{"compound": "Sr2Zn3InAl4", "space_group": "P-4m2", "method": "r2SCAN meta-GGA", "wavelength of the dip in reflectivity [nm]": 500, "reflectance at the local minimum of the reflection spectrum [%]": 52}
{"compound": "monoclinic C10H22O2", "space_group": "P2_1/c, #14", "method": "r²SCAN+rVV10", "ΔEf [eV per atom]": -0.3}
{"compound": "orthorhombic Ti-Nb-Rh compound Ti2NbRh5", "space_group": "Pbam, #55", "method": "r2SCAN meta-GGA", "wavelength of the dip in reflectivity [nm]": 560, "reflectance at the local minimum of the reflection spectrum [%]": 56}
{"compound": "orthorhombic cesium copper hafnium selenide (Cs2Cu2HfSe4)", "space_group": "C222, #21", "method": "r²SCAN+rVV10", "density of states effective mass for electrons [m0]": 0.55, "effective density of states in the conduction band at 300 K [cm^-3]": 1e+19, "energy difference between the first and second conduction bands [eV]": 0.54, "hole mass [m0]": 3.0, "m*_DOS,h [m0]": 5.7, "VB effective density of states at 300 K [cm^-3]": 3.4e+20}
{"compound": "tetragonal Hf-Cu-Au compound HfCuAu", "space_group": "P4/mmm, #123", "method": "r2SCAN meta-GGA", "remark": "metallic, and in good metals electrons carry most of the heat", "B/G": 4.08, "longitudinal elastic wave velocity (vl) [km s⁻¹]": 3.81, "transverse sound velocity [km s⁻¹]": 1.64, "average sound speed v_avg [km s⁻¹]": 1.85, "Debye temperature [K]": 216, "κ_min [W/(m·K)]": 0.60}
{"compound": "rhombohedral calcium manganese indium sulfide (CaMnIn4S8)", "space_group": "R3m, #160", "method": "r2SCAN meta-GGA", "maximum integrated spin magnetization within an atomic sphere [μB]": 4.34}
{"compound": "triclinic C18H16FNO2S2", "space_group": "P-1, #2", "method": "r²SCAN+rVV10", "minimum carbon–hydrogen bond distance d_min [Å]": 1.08, "minimum carbon–nitrogen bond distance d_min [Å]": 1.30, "minimum carbon–fluorine bond distance d_min [Å]": 1.35, "minimum C–C interatomic distance [Å]": 1.38, "minimum oxygen–sulfur bond distance d_min [Å]": 1.45, "minimum carbon–sulfur bond distance d_min [Å]": 1.73}
{"compound": "monoclinic potassium thallium lead chloride (K2TlPbCl6)", "space_group": "P2_1/c, #14", "method": "r²SCAN+rVV10", "unsigned on-site spin magnetic moment (Tl, w/ SOC) [μB]": 0.19}
{"compound": "tetragonal strontium bismuth hydride (Sr2BiH)", "space_group": "P4/nmm, #129", "method": "r²SCAN+rVV10", "Vzz(Bi) [×10²¹ V/m²]": -0.158, "asymmetry parameter of the electric field gradient at Bi": 0.00, "Bi quadrupolar coupling constant CQ (absolute value) [MHz]": 1.61, "position of the highest-frequency peak in the bismuth NQR spectrum [MHz]": 0.269, "Vzz(H) [×10²¹ V/m²]": -0.039, "asymmetry parameter of the electric field gradient at H": 0.00}
{"compound": "rhombohedral barium arsenate (Ba3(AsO4)2)", "space_group": "R-3m, #166", "method": "r2SCAN meta-GGA", "O 2p orbital occupancy per atom": 5.1, "mean energy of the filled oxygen 2p states measured from the valence band edge [eV]": -1.63}
{"compound": "tetragonal praseodymium palladium silicide (PrPd2Si2)", "space_group": "I4/mmm, #139", "method": "r2SCAN meta-GGA", "Pr 5d orbital occupancy per atom": 2.2, "centre of gravity of the occupied Pr 5d states with respect to the Fermi energy [eV]": -2.49, "Pd 4d orbital occupancy per atom": 9.3, "centre of gravity of the occupied Pd 4d states with respect to the Fermi energy [eV]": -3.72, "Si 3p orbital occupancy per atom": 2.9, "centre of gravity of the occupied Si 3p states with respect to the Fermi energy [eV]": -3.33}
{"compound": "NiFeSi2O6", "space_group": "C2/c", "method": "r²SCAN+U", "electron effective mass [m0]": 12.00}
{"compound": "Sr8Bi4H2O", "space_group": "I4/mmm", "method": "r²SCAN+rVV10", "ΔEf [eV per atom]": -1.3}
{"compound": "Mg5Pd2AuIn2", "space_group": "P4/mbm", "method": "r2SCAN meta-GGA", "Fermi-level DOS including spin-orbit effects [per eV per atom]": 0.34}
{"compound": "orthorhombic radium thorium sulfide (Ra2ThS4)", "space_group": "Pbam, #55", "method": "r²SCAN+rVV10", "me* along c [m0]": 0.50, "electron effective mass along [100] [m0]": 0.89, "electron effective mass along the b axis [m0]": 1.1}
{"compound": "orthorhombic Fe-Co-Ir compound Fe6Co5Ir", "space_group": "Immm, #71", "method": "r2SCAN meta-GGA", "m(Ir) [μB]": 0.87}
{"compound": "YNiIn6", "space_group": "P4/mmm", "method": "r2SCAN meta-GGA", "absorptive part of the interband relative permittivity at 3 eV": 16, "absorptive part of the interband relative permittivity at 5 eV": 4.4}
{"compound": "monoclinic Tl2GeCl4F2", "space_group": "C2/m, #12", "method": "r²SCAN+rVV10", "density of states effective mass for electrons [m0]": 1.6, "effective density of states in the conduction band at 300 K [cm^-3]": 5.2e+19, "energy difference between the first and second conduction bands [eV]": 1.82, "hole mass [m0]": 1.3, "m*_DOS,h [m0]": 5.0, "VB effective density of states at 300 K [cm^-3]": 2.8e+20}
{"compound": "cubic gold aluminum chromium sulfide (AuAlCr4S8)", "space_group": "F-43m, #216", "method": "r2SCAN meta-GGA", "B/G": 2.42, "longitudinal elastic wave velocity (vl) [km s⁻¹]": 5.80, "transverse sound velocity [km s⁻¹]": 2.99, "average sound speed v_avg [km s⁻¹]": 3.35, "Debye temperature [K]": 379, "κ_min [W/(m·K)]": 0.95}
{"compound": "monoclinic Mg-Pt-Sn compound Mg8Pt2Sn", "space_group": "C2/m, #12", "method": "r2SCAN meta-GGA", "shear modulus G [GPa]": 26.5, "Young's modulus [GPa]": 68.8, "Poisson's ratio (μ)": 0.30, "crystallographic density Dx [g/cm3]": 5.30, "bulk modulus of elasticity [GPa]": 54.6, "universal elastic anisotropy index": 1.3}
{"compound": "tetragonal Ba-Ag-Al-Sn compound BaAgAl2Sn", "space_group": "I4mm, #107", "method": "r2SCAN meta-GGA", "Drude plasma energy ħΩ_p [eV]": 3.91, "√⟨v_F²⟩ [×10⁵ m/s]": 7.27, "figure of merit ρ0λ [×10⁻¹⁶ Ω m²]": 25.3, "lowest plasma frequency ωp [eV]": 1.64, "max. plasma freq. [eV]": 4.65, "resistivity–mean free path product along the best axis [×10⁻¹⁶ Ω m²]": 18.1}
{"compound": "NaHg2O2I", "space_group": "P6222", "method": "r2SCAN meta-GGA", "B/G": 3.11, "longitudinal elastic wave velocity (vl) [km s⁻¹]": 2.71, "transverse sound velocity [km s⁻¹]": 1.29, "average sound speed v_avg [km s⁻¹]": 1.45, "Debye temperature [K]": 154, "κ_min [W/(m·K)]": 0.38}
{"compound": "orthorhombic CsVO(PO4)", "space_group": "P2_12_12_1, #19", "method": "r²SCAN+U", "C44 [GPa]": 16.0, "C55 [GPa]": 22.1, "C66 [GPa]": 12.1}
{"compound": "orthorhombic Zr-Pd-Al compound ZrPd8Al2", "space_group": "Immm, #71", "method": "r2SCAN meta-GGA", "L* value": 78, "colour parameter a*": 3, "CIE b*": -3, "chroma C*": 5}
{"compound": "orthorhombic V-Co-Ga compound V2Co3Ga", "space_group": "Cmmm, #65", "method": "r2SCAN meta-GGA", "V 3d partial density of states at the Fermi level per eV per V atom": 0.57, "Co 3d partial density of states at the Fermi level per eV per Co atom": 0.18, "Ga 4s partial density of states at the Fermi level per eV per Ga atom": 0.040, "Ga 4p partial density of states at the Fermi level per eV per Ga atom": 0.081}
{"compound": "monoclinic C10H12BN3O2", "space_group": "Pc, #7", "method": "r²SCAN+rVV10", "ΔEf [eV per atom]": -0.3}
{"compound": "Li2B4O7", "space_group": "I41cd", "method": "r²SCAN shifted to the HSE06 gap", "n⊥c (λ = 589 nm)": 1.60, "refractive index nc at 589 nm": 1.55, "measured": "refractive index = 1.5968 (at 1100 nm, in the basal plane, 293 K), refractive index = 1.5422 (at 1100 nm, along c, 293 K)"}
{"compound": "C8H12F6N4O6S2Zn", "space_group": "P-1", "method": "r²SCAN+rVV10 shifted to the HSE06 gap", "n(589 nm) at 40° from the b axis": 1.50, "index of refraction at 589 nm along a principal axis tilted 24° from a": 1.58, "n(589 nm) at 50° from the b axis": 1.61}
{"compound": "double perovskite Sr2ScTaO6", "space_group": "P2_1/c, #14", "method": "r2SCAN meta-GGA", "C46 [GPa]": 0.4}
{"compound": "trigonal cesium potassium molybdenum fluoride (CsKMoF6)", "space_group": "P-31c, #163", "method": "r²SCAN+U", "density of states effective mass for electrons [m0]": 11, "effective density of states in the conduction band at 300 K [cm^-3]": 8.7e+20, "spacing of the two lowest conduction bands in the spin channel of the CBM [eV]": 0.00, "energy offset to the CBM of the other spin channel [eV]": 1.08, "m*_DOS,h [m0]": 23, "VB effective density of states at 300 K [cm^-3]": 2.8e+21}
{"compound": "MgCd4O5", "space_group": "I-4", "method": "r2SCAN meta-GGA", "B/G": 5.17, "longitudinal elastic wave velocity (vl) [km s⁻¹]": 4.81, "transverse sound velocity [km s⁻¹]": 1.89, "average sound speed v_avg [km s⁻¹]": 2.14, "Debye temperature [K]": 256, "κ_min [W/(m·K)]": 0.78}
{"compound": "orthorhombic Ca-Pt-Ag compound Ca5Pt2Ag2", "space_group": "Cmce, #64", "method": "r2SCAN meta-GGA", "unscreened Drude plasma energy [eV]": 3.07, "smallest eigenvalue of the unscreened plasma frequency tensor [eV]": 2.85, "lowest bulk plasmon energy [eV]": 9.73, "plasmonic quality factor −ε1/ε2 at 633 nm": 0.50, "solar absorptance of an opaque sample [%]": 41, "fraction of daylight transmitted by a 10-nm-thick film [%]": 40}